Computed values

Within binary-encounter-Bethe (BEB) theory on Hartree-Fock orbitals with an ωB97M-V threshold, gaseous Te(CF3)Cl (name: chloro(trifluoromethyl)tellurium) (remark: not checked against measurements) is found to have a total electron-impact ionization cross section at 10 eV of 0.176 Å², a total electron-impact ionization cross section at 12 eV of 0.645 Å², a total electron-impact ionization cross section at 15 eV of 1.66 Å², a total electron-impact ionization cross section at 20 eV of 3.69 Å², a total electron-impact ionization cross section at 30 eV of 7.05 Å² and a total electron-impact ionization cross section at 50 eV of 10.2 Å².
Within scalar-relativistic r2SCAN, an isolated Mg⁰–Y⁰ atom pair (lowest electronic state found, spin-unrestricted) is found to have a number of excess majority-spin electrons at a distance of 1.1 Å of 3, a number of excess majority-spin electrons at a distance of 1.2 Å of 3, a number of excess majority-spin electrons at a distance of 1.3 Å of 3, a number of excess majority-spin electrons at a distance of 1.4 Å of 3, a number of excess majority-spin electrons at a distance of 1.5 Å of 3 and a number of excess majority-spin electrons at a distance of 1.6 Å of 3.
Within transition-state theory on optB88-vdW//r2SCAN+rVV10, the reaction Mo(CO)6 → Mo(CO)5* + CO at a full inhibitor layer of CF3COOH (bound by CF3COOH + NH2* → C2O2F3* + NH3; 3.4 per nm²), less one molecule per cell, on non-crystalline Si3N4 with 4.3 surface NH2 and 4.3 surface NH per square nanometer (1.16 nm² cell, gas at 10 Pa) (remark: not checked against measurements; its edge-sharing tetrahedra may be unusually reactive; one patch of a glass that a learned potential made; the slab has a lower form; with estimated vibrations) is found to have a log10 of the first-order rate constant for reaction of the adsorbed species, in s⁻¹, at 250 °C of -1.9.
ZnCl2* → ZnCl* + Cl* on Rh(111) precovered with 11.9 Zn/nm² (1.01 nm² cell) was studied in optB88-vdW//rev-vdW-DF2 (remark: the same calculation in rev-vdW-DF2 missed its lab check on clean surfaces' barriers; the surface itself rearranges; the clean surface's value is doubtful), where its transition-state energy relative to that on the clean surface, both referenced to the gas phase equals -1.17 eV.
One N2 molecule in organosilicate glass (SiCOH) with one methyl group to three Si (modelled as Si30C10O55H30) (at one cell's bottleneck, centred 0.53 Å from the nearest atom of the undisturbed glass, closest contact N to H 2.46 Å) was studied in r2SCAN+rVV10 (remark: the glass is a bond-switching model), where its site-to-site jump distance across the barrier equals 9.7 Å, its max. net displacement of a matrix atom in the diffusion jump equals 1.8 Å, its saddle-point energy of that single hop relative to its higher-energy endpoint (lower-precision settings) equals 0.79 eV and its Em of that single hop from its lower-energy site (coarser settings) equals 0.80 eV.
The mean line of the regular O atoms inside the amorphous SiO2 in a stack of SiO2 on (001)-oriented Si was studied in r2SCAN ΔSCF on HSE06 geometries (remark: one small model of the interface), where its XPS binding energy of O 1s from the silicon valence-band edge, calibrated to a single measured peak equals 532.63 eV.
IrIn2 in Fddd (r2SCAN structure, axes a < b < c) was studied in PBEsol, where its ρλ along the a axis at constant λ equals 12.0 ×10⁻¹⁶ Ω m², its (ρ₀λ)_b, constant mean free path equals 15.9 ×10⁻¹⁶ Ω m², its ρ₀λ product along c (constant mean free path approximation) equals 15.3 ×10⁻¹⁶ Ω m² and its ρλ (constant λ, from direction-averaged σ) equals 14.2 ×10⁻¹⁶ Ω m².
a metal-ferroelectric-metal stack of (111)-oriented Pca2_1 Hf0.5Zr0.5O2 and Mo(111) electrodes at zero bias (6 cation planes thick, ordered alloy, bcc Mo strained to fit the film, abrupt single-domain model, polarization counted from cubic fluorite) was studied in LDA on r2SCAN+rVV10 geometries (remark: the same calculation in HSE06 missed its lab check; the electrode is strained by up to 7.2%), where its electron barrier Φe at the interface with negative bound polarization charge equals 0.69 eV, its conduction-band offset from the electrode Fermi level (P toward the interface) equals 0.92 eV, its hole Schottky barrier height with polarization pointing away from the interface equals 3.30 eV and its Schottky barrier for holes ΦBp (P toward the contact) equals 3.07 eV.
Within PBEsol (partly with r2SCAN force constants) + T-matrix and Boltzmann transport, silicon replacing hafnium (Si_Hf) in monoclinic hafnium oxide in P21/c (neutral, Si relaxed off the site, 1e20 defects/cm³, averaged over directions) (remark: the same calculation in r2SCAN missed its lab check; the host's anharmonic force constants fit less well than usual; rough, as an atom is too loosely held to be harmonic) is found to have a lattice thermal conductivity (LTC) at T = 200 K of 9.42 W m⁻¹ K⁻¹, a lattice thermal conductivity (LTC) at T = 400 K of 6.16 W m⁻¹ K⁻¹ and a lattice thermal conductivity (LTC) at T = 600 K of 4.67 W m⁻¹ K⁻¹.
Tungsten replacing gallium (W_Ga) in β-gallium oxide in C2/m (charge +2, spin 1/2, on the Ga site with 6 O at a mean 2.00 Å, about Cs symmetry, nucleus: O with 3 Ga at 1.91 to 2.12 Å and 1 W at 2.07 Å, 2.07 Å from the atom with the most spin, mean of 2 alike) was studied in r2SCAN on HSE06 geometries (remark: in a test radical the isotropic part was over 25% off the all-electron value), where its ¹⁷O isotropic hyperfine coupling constant equals -5.55 MHz and its electron–nuclear dipolar coupling constant T for ¹⁷O (A∥ = A_iso + 2T) equals -3.64 MHz.
In2O3 (space group Ia-3) with 6.25% of the In atoms replaced by Ta (1.9×10²¹ cm⁻³) (periodic array of neutral dopants, site beside 6 O, at the undoped r2SCAN lattice, site symmetry 2, no spin-orbit coupling) was studied in TASK on r2SCAN geometries (remark: the same calculation in HSE06 missed its lab check; another form is close in energy, and other methods may prefer it; its carriers just fill a band of the ordered array, and might be free in a random alloy), where its calculated ΔEg on doping (host-like band edges) equals 0.072 eV.
Within HSE06, amorphous InGaZnO4 containing an H_i defect (remark: a learned potential made the glass; not checked against measurements) is found to have a σ(Em,min) over sites, proton hop to another O, q = +1 of 0.25 eV.